- low-density amorphous structure of InGaZnO4 at 5.53 grams per cubic centimetre, Ga atom (bonded to 4 O; 3.83 Å from the defect) at an O vacancy (charge +2; the missing O was bonded to 1 Ga and 2 Zn; nearest metals Zn at 2.2 Å, Ga at 2.3 Å, Zn at 2.5 Å, Zn at 3.1 Å and Ga at 3.7 Å): HSE06 on r2SCAN geometries (remark: such values missed their lab check; a learned potential made the glass) ⁷¹Ga quadrupole coupling constant (C_Q) 11.5 MHz
- amorphous SiO2 surface model (OH coverage = 4.1 nm⁻²), band of the Si-O stretch of OH bonded to Si (mixed with the motion of the slab's own bonds; the higher in wavenumber of 2 such; one mode per cell) at the reacting site before the step O-H* + Si2Cl6 → O-Si(SiCl3)Cl2* + HCl (SiCl3 = trichlorosilyl), supercell cross-section 1.5 nm²: PBEsol (remark: not checked against measurements; one small patch, and a learned potential made the glass; rough, from few k-points) in-plane IR intensity per cell (x + y) 29 km/mol
- monoclinic hafnium(IV) oxide in P21/c, Ta at an interstitial site (Ta_i), charge +2, spin 1/2, about C1 symmetry, nucleus: O with 3 Hf at 2.11 to 2.32 Å and 1 Ta at 2.19 Å, 2.19 Å from the atom with the most spin: PBEsol on HSE06 geometries (remark: the sign means little, as η is near 1) CQ(¹⁷O) 2.53 MHz